Calculated properties

crystal	symmetry	theory	B_0 [GPa]	experiment
fcc elemental silver	-	PET-MAD-S 1.6 (machine-learned potential)	84	bulk modulus 105 GPa (adiabatic)
Y₂C₂N₄O	C2/c	MACE-MPA-0 (machine-learned potential)	134	-